Calculated properties

| Crystal | Space group | System | Method | Co-P bond length (4 nearest P atoms) [Å] | Longitudinal force constant ΦL(Co–P) for the 4 P atoms nearest to Co [eV/Å²] |
|---|---|---|---|---|---|
| zincblende AlP | F-43m | Co on the Al site, charge state -1, 3 unpaired electrons | DFT (r2SCAN) | 2.31 | 5.3 |
| InP | - | Co on the In site, charge state -1, 3 unpaired electrons | DFT (PBEsol) | 2.26 | 5.1 |